compound; symmetry; system; theory; remark; Hf-177 isotropic HFCC [MHz]; dipolar ¹⁷⁷Hf hyperfine coupling constant T (A∥ = a_iso + 2T) [MHz]
polar orthorhombic hafnium oxide; Pca21; complex of substitutional Sc on the Hf site and substitutional F on the O site (Sc_Hf–F_O), charge -1, spin 1/2, on the O site with 3 Hf at a mean 2.10 Å, about C1 symmetry, nucleus: Hf with 7 O at 2.05 to 2.23 Å, 3.41 Å from the atom with the most spin; DD-PBE0 on HSE06 geometries; "hardly checked against measurements for such a metal; this charge is never the stable one; the electron may be partly the host's own; the orbital term is left out, and may be large; the isotropic part lacks core polarization"; 32.9; -0.92